Calculated properties

Within r2SCAN+rVV10, the reaction BCl3(g) → BCl2* + Cl* (dissociative adsorption) at two neighbouring top atoms (bare Si and bare Si) on otherwise H-covered Si(111) (1.15 nm² cell) is found to have a change in the product's energy relative to the separated reactants on including ZPE of 0.03 eV.